DFT results

According to ωB97M-V//ωB97X-D3(BJ), gaseous Co(O)H2⁻ (anion of: dihydridooxocobalt) (remark: a ground state's spin is unsure) has a ground state multiplicity M of 3.